Simulation summary

formula & system & theory & calculated band gap Eg [eV] \\
\hline
Mg4PdZn2 & (0001) film, about 7 Å thick (on the ordered crystal's own axes), with Cd for the outermost Mg & DFT-HSE06 & 0.00 \\